Within HSE06+D3(BJ), OsHBr6 (C2/m, No. 12) is found to have a theoretical band gap of 1.25 eV.

Within PBEsol+DMFT, YMo2B6 (P6/mmm, No. 191) (at the lattice parameters of YNb2B6) is found to have a theoretical band gap of 0.00 eV.

Within HSE, Au2Ag3In (P-6m2, No. 187) is found to have a theoretical band gap of 0.00 eV.

NiCu (Pm-3m, No. 221) was studied in mBEEF, where its theoretical band gap equals 0.00 eV.

Within HSE, ordered Hg0.6Zn0.4S (R3m, No. 160) (at the lattice parameters of Hg3Zn2Se5) is found to have a theoretical band gap of 0.76 eV.

NbO2 (Cm, No. 8) was studied in r²SCAN, where its theoretical band gap equals 0.00 eV. Experiment gives NbO2 (I41/a) a band gap of 0.88 eV.

TaGe2 (I4/mmm, No. 139) (at the lattice parameters of MoGe2) was studied in r²SCAN, where its theoretical band gap equals 0.00 eV. As measured, unstrained TaGe2 (C40, P6222) has a band gap of 0 eV (a metal, no gap).

Within HSE, PdAlTe4 (C2/m, No. 12) is found to have a theoretical band gap of 0.00 eV.

WPdNi2Ge2 (P4mm, No. 99) was studied in HSE, where its theoretical band gap equals 0.00 eV.

RbNaBe2P2 (P4mm) was studied in r²SCAN, where its theoretical band gap equals 1.15 eV.

Tl4BiSb3 (I4/mmm, No. 139) (at the lattice parameters of In4BiSb3) was studied in r2SCAN+D3(BJ), where its theoretical band gap equals 0.00 eV.

Mo4Al3Pt (Cmm2, No. 35) was studied in GGA-PBEsol, where its theoretical band gap equals 0.00 eV.

CdHgZn2Te4 (R3m, No. 160) was studied in HSE, where its theoretical band gap equals 1.07 eV.

Within r²SCAN, K4Pt2Se3S (C2, No. 5) is found to have a theoretical band gap of 1.24 eV.

Within OFR2, CaIn2O4 (Cmcm, No. 63) is found to have a theoretical band gap of 1.82 eV. In the lab, CaIn2O4 (Pnma) shows a band gap of 3.2 eV (powder, approximate, RuO2-loaded photocatalyst).

Within HSE, stannite Cu2ZnGeS4 (at the lattice parameters of Cu2ZnSnS4) is found to have a theoretical band gap of 1.38 eV. When unstrained Cu2ZnGeS4 (stannite, I-42m) is measured, the band gap is 2.25 eV (300 K, direct).

NaY2AgSe4 (P2/m, No. 10) was studied in r²SCAN, where its theoretical band gap equals 1.97 eV.

Hf3SnSe8 (P-3m1) was studied in rVV10, where its theoretical band gap equals 0.00 eV.

Within PBEsol+DMFT, baddeleyite-type TiO2 (P21/c, No. 14) (ε_biax = +3% in the (001) plane, all other strains zero) is found to have a theoretical band gap of 3.71 eV. Experimentally, unstrained TiO2 (phase not stated) has a band gap of 3.22 eV.

Within HSE03, In4BSb5 (Imm2) is found to have a theoretical band gap of 0.00 eV.

Within r2SCAN+SOC, LiGaSnS4 (I-4) is found to have a theoretical band gap of 2.75 eV.

PbZnS2 (R-3m, No. 166) was studied in PBEsol0, where its theoretical band gap equals 1.23 eV.

Within HSE, ordered GaP0.6Sb0.4 (Imm2, No. 44) is found to have a theoretical band gap of 0.94 eV.

Within r²SCAN, Cd2C3 (C2/m) (on the lattice of Mg2C3) (remark: doubtful: the gap is so narrow that the bands may be crossed or inverted) is found to have a theoretical band gap of 0.04 eV.